Calculated properties

bare, unpassivated (110) RuAl, surface Ru atom (bonded to H, 6 Al and 4 Ru; 0.1 Å above the adsorbate-free surface's top heavy atom) beside reacted SiH(NMe2)3 (split into C6H18N3Si (on Ru) and H (on Ru)), adsorbed at an areal density of 1.00/nm² / r2SCAN ΔSCF on r2SCAN+rVV10 geometries (remark: its lab check passed, but had no case like this; its calibration, in a metal, may not carry over; other products may be lower) / Ru 3d5/2 binding energy (referenced to the Fermi level, calibrated to one measured line) 278.58 eV
adsorbate-free Ru (0001) facet, surface Ru atom (bonded to 9 Ru, and to Ru of the adsorbate; level with the adsorbate-free surface's top heavy atom) beside the adsorbed product of the step RuO4 → RuO3* + O*, adsorbed at an areal density of 0.99/nm² / RPBE ΔSCF on r2SCAN+rVV10 geometries (remark: its lab check passed, but had no case like this; the product may have lower forms) / Ru 3d5/2 binding energy (referenced to the Fermi level, calibrated to one measured line) 279.73 eV / Ru 3d5/2 binding energy shift relative to the substrate peak -0.27 eV